First-principles data

monoclinic C10H24N2O2 (P21, No. 4); r2SCAN+rVV10 shifted to the HSE06 gap; onset of direct absorption at 1 per μm: 6.65 eV; theoretical onset above band gap: 0.40 eV; onset of direct absorption at 10 per μm: 7.48 eV; direct absorption at 589 nm: 0.00 per μm; efficiency of an ideal solar cell 0.5 μm thick by direct absorption: 0.0 %
triclinic C14H14N4O2 (P-1, No. 2); r2SCAN+rVV10 shifted to the HSE06 gap; onset of direct absorption at 1 per μm: 4.88 eV; theoretical onset above band gap: 0.04 eV; onset of direct absorption at 10 per μm: 4.93 eV; direct absorption at 589 nm: 0.00 per μm; efficiency of an ideal solar cell 0.5 μm thick by direct absorption: 0.0 %
orthorhombic KTlCuCl3 (Cmcm, No. 63); r2SCAN+rVV10 shifted to the HSE06 gap; onset of direct absorption at 1 per μm: 3.37 eV; theoretical onset above band gap: 0.22 eV; onset of direct absorption at 10 per μm: 4.35 eV; direct absorption at 589 nm: 0.00 per μm; efficiency of an ideal solar cell 0.5 μm thick by direct absorption: 1.8 %
monoclinic Rb2NaNpO4 (P2/m, No. 10); r2SCAN shifted to the HSE06 gap; onset of direct absorption at 1 per μm: 3.47 eV; theoretical onset above band gap: 0.17 eV; onset of direct absorption at 10 per μm: 3.50 eV; direct absorption at 589 nm: 0.00 per μm; efficiency of an ideal solar cell 0.5 μm thick by direct absorption: 1.3 %